crystal  space group  system  theory  remark  result
hexagonal Au3Cu3Ga  No. 176  -  rMS-RPBEl  -  density of states within about 0.4 eV of the Fermi level 0.290 states/eV per atom
Pd2B  Pnnm  Ga substituting for B, 1 in 8  WC  -  density of states within about 0.4 eV of the Fermi level 0.273 states/eV per atom
orthorhombic InAsS3  No. 62  point defect Bi_As, substituted fraction x = 1/8  HSE06+D3(BJ)  doubtful: it includes the strain energy of another functional's geometry  substitution energy -1.0 eV
Mo2VO6  P42/mnm  -  SevenNet-l3i5 (machine-learned potential)  doubtful: it relaxed to a cell whose proportions differ from the given one's by over 8%  volume 12 Å³/atom
hexagonal NbAu2  No. 191  -  PBEsol+DMFT  -  largest lasting moment of a d shell in the paramagnet 0.131 μB; largest instantaneous moment of a d shell 1.775 μB
tetragonal V4MoIr5  No. 123  (110) surface plane, t_film = 7.7 Å  LDA  doubtful: it includes the strain energy of another functional's geometry  surface energy 3.9 J/m2
orthorhombic GdTe3  No. 63  -  rVV10  -  lowest optical phonon at the zone centre (negative if imaginary) 28.58 cm⁻¹
triclinic ordered Ge1.75Si1.25C  No. 1  point defect P_C (site 1 of 4), substituted fraction x = 1/8  r²SCAN  -  density of states within about 0.4 eV of the Fermi level 0.148 states/eV per atom